DFT results

Compound & Symmetry & Case & Functional & Remark & Result \\
\hline
GaHg2AgS4 & I-42m & sulfur-site vacancy & r2SCAN with HSE06 band edges & further charges may be stable & transition level (2+/0) above Ev 0.69 eV; transition level (2+/0) below Ec 0.49 eV \\
Aurivillius-phase Nb2Bi2BaO9(102) slab & - & top layer NbO3, then Bi, from the bulk band edges & HSE06 & - & CBM depth below vacuum 2.4 eV \\
Ba3In2O6 & I4/mmm & Ba vacancy, site 4e at 0 0 0.18 & r2SCAN with HSE06 band edges & further charges may be stable & unpaired electron number in the q = -1 state 1; unpaired electron number in the q = -2 state 0.00 \\
VTe4 & P4/nbm & - & r2SCAN+rVV10 & - & E_exf 19.0 meV/Å^2; per-atom exfoliation energy 75 meV/atom; exfoliation energy from a more stable stacking 19.6 meV/Å^2; Fermi-level DOS of the isolated layer 0.16 per eV per atom; single-layer work function Φ 5.09 eV \\
β-MoSi2 & P6222 & interstitial H & r2SCAN with HSE06 band edges & - & donor level (+/0) above Ev 0.54 eV; donor level (+/0) below Ec 0.00 eV \\
SbPO4 & P2_1/m & interstitial hydrogen & HSE06 & - & transition level (+/−) above Ev 3.46 eV; transition level (+/−) below Ec 2.00 eV \\
CuAu-I ordered GaInAs2 & P-4m2 & arsenic-site carbon neighboring indium-site silicon, long-range-ordered alloy & HSE06 & C_As–Si_In(0) can rearrange into a lower defect & association energy (isolated defects minus complex) for C_As^- + Si_In^+ → (C_As–Si_In)^0 0.36 eV \\
corundum-type Mg4Ta2O9 & P-3c1 & interstitial O, in the growth that favours it most & r2SCAN with HSE06 band edges & further charges may be stable & energy of formation for net charge +3 with the electron chemical potential at the VBM 1.51 eV; energy of formation for net charge +2 with the electron chemical potential at the VBM 1.33 eV; energy of formation for net charge +1 with the electron chemical potential at the VBM 1.82 eV; energy of formation for net charge 0 with the electron chemical potential at the VBM 2.89 eV; energy of formation for net charge -2 with the electron chemical potential at the VBM 9.07 eV \\
ZnAl2Se4 & I-4 & Li on Zn's site & DD-RSH-CAM & further charges may be stable & acceptor level (0/−) above Ev 0.70 eV; acceptor level (0/−) below Ec 3.21 eV \\
BaSi2-type BaGe2(100) slab & - & top layer Ba, then Ge, from the bulk band edges & HSE06 & - & CBM depth below vacuum 2.4 eV \\
ScBi3O6(11-20) slab & R-3 & top layer Bi, then O & r2SCAN & - & calculated forbidden gap width at the crystal surface 2.80 eV \\
Au2Ni4Si7(001) slab & C2/m & top layer a half layer of Si, then Au & r2SCAN & - & E_vac − EF 4.9 eV \\
HfSiO4 & I4_1/amd & hafnium-site vacancy neighboring interstitial hydrogen & HSE06 & the host may rearrange around v_Hf–H_i(+2); the host may rearrange around v_Hf(+2) & association energy (isolated defects minus complex) for p-type limit, EF = Ev 0.83 eV \\
Ga0.375In0.625Se & R3m & chemically disordered alloy & r2SCAN+rVV10 & - & ΔEf -0.7 eV/atom \\
half-Heusler SnNiHf & - & tin-site indium & r2SCAN with HSE06 band edges & - & acceptor level (0/−) above Ev 0.03 eV; acceptor level (0/−) below Ec 0.43 eV \\
monoclinic ScSr2SbO6 & - & oxygen-site nitrogen, on the 4e position, fractional coordinates 0.31, 0.23, 0.03 & HSE06 & - & donor level (+/0) above Ev 1.40 eV; donor level (+/0) below Ec 4.31 eV; acceptor level (0/−) above Ev 2.25 eV; acceptor level (0/−) below Ec 3.45 eV \\
Ru2BaO6 & P-31m & - & r2SCAN & - & magnetization M 0.0 μB per atom \\
Mn3Ag0.75Cu0.25N & Pm-3m & chemically disordered alloy & r2SCAN & - & average magnitude of the local Mn spin moment (atomic spheres) 3.27 μB; average magnitude of the local N spin moment (atomic spheres) 0.07 μB \\
WYC2(001) slab & Pnma & top layer C, then W & r2SCAN & - & mean in-plane tensile surface stress -2.5 N/m \\
AlGa3Sb4(210) slab & P-43m & top layer Al (out of GaAl), then a half layer of Sb, a half layer of Ga and 2 Sb, from the bulk band edges & r2SCAN+rVV10 & - & CBM depth below vacuum 3.9 eV \\
LiNbCl6 & R-3 & Dy on Li's site & r2SCAN+rVV10 with HSE06 band edges & further charges may be stable; The perfect crystal gains by a distortion that a defect or a carrier set off in another calculation, so it is probably unstable at 0 K, and these numbers are for the undistorted form & non-4f unpaired-electron count for net charge +2 0.00; non-4f unpaired-electron count for net charge +1 1 \\
CoFeY2Si2(001) slab & P-4m2 & top layer Y, then Si & r2SCAN & - & E_vac − EF 2.5 eV \\
Al2Ag2SeS3 & C2 & aluminum-site vanadium & r2SCAN with HSE06 band edges & - & unpaired electron number in the q = +2 state 0.00; unpaired electron number in the q = +1 state 1; unpaired electron number in the q = 0 state 2; unpaired electron number in the q = -1 state 3 \\
Na(H3PO4)(H2PO4) & P21/c & (10-2) surface, ending in H over H and O, from the bulk band edges & r2SCAN & - & CBM depth below vacuum 1.8 eV \\
Ho3Pt2Ga9 & Immm & neutral Ho vacancy, site 4i at 0 0 0.32, Ho-rich & r2SCAN & - & E_f 3.2 eV \\
La3Au4Ge4 & Immm & (100) surface, ending in La3Au4Ge4 over La3Au4Ge4 & r2SCAN & - & mean in-plane tensile surface stress 1.1 N/m \\
huntite (CaMg3C4O12) & - & calcium-site vacancy & r2SCAN with HSE06 band edges & further charges may be stable & double acceptor level (−/2−) above Ev 2.49 eV; double acceptor level (−/2−) below Ec 4.54 eV \\
alumotantite (TaAlO4) & - & interstitial hydrogen, growth conditions giving the lowest defect formation energy & r2SCAN with HSE06 band edges & further charges may be stable & formation energy ΔEf with the Fermi level at the center of the bandgap 0.06 eV \\
GaN & - & nitrogen-site arsenic neighboring gallium-site cadmium & r2SCAN & As_N–Cd_Ga can rearrange into a lower defect & association energy (isolated defects minus complex) for As_N^+ + Cd_Ga^0 → (As_N–Cd_Ga)^+ 0.77 eV; association energy (isolated defects minus complex) for As_N^0 + Cd_Ga^0 → (As_N–Cd_Ga)^0 0.66 eV; association energy (isolated defects minus complex) for As_N^0 + Cd_Ga^- → (As_N–Cd_Ga)^- -0.20 eV \\
corundum (Al2O3) & - & aluminum-site calcium neighboring oxygen-site fluorine & HSE06 & - & net spin moment at charge +2 2 μB; net spin moment at charge +1 1 μB; net spin moment at charge 0 0 μB; net spin moment at charge -2 0 μB \\
anatase TiO2 & - & titanium-site magnesium neighboring oxygen-site nitrogen & HSE06 & - & metastable transition level (4+/3+) above Ev 1.76 eV; metastable transition level (4+/3+) below Ec 1.88 eV; metastable triple donor level (3+/2+) above Ev 2.07 eV; metastable triple donor level (3+/2+) below Ec 1.58 eV; metastable double donor level (2+/+) above Ev 2.58 eV; metastable double donor level (2+/+) below Ec 1.07 eV \\
GaZnLa3Se7 & P6_3 & gallium-site magnesium, growth conditions giving the lowest defect formation energy & r2SCAN+rVV10 with HSE06 band edges & further charges may be stable & energy of formation for net charge +1 with the electron chemical potential at the VBM 2.18 eV; energy of formation for net charge 0 with the electron chemical potential at the VBM 1.73 eV; energy of formation for net charge -1 with the electron chemical potential at the VBM 1.93 eV \\